First-principles data

1. Cl6Pb2Pd [P2_1/c]: r2SCAN + SOC spin splitting ΔEVB 0.00 meV, VB spin-splitting coefficient α 0.00 eV Å, conduction-electron spin splitting 0.00 meV, CB spin-splitting coefficient α 0.00 eV Å